Computed values

PBEsol predicts that TlBiSe2 (R3m) (remark: without LO-TO splitting) has a highest Γ-point phonon frequency of 149 cm^-1.
PET-OMat-S (machine-learned potential) predicts that Hf3Sn (Pm-3n) has a bulk modulus of 105 GPa.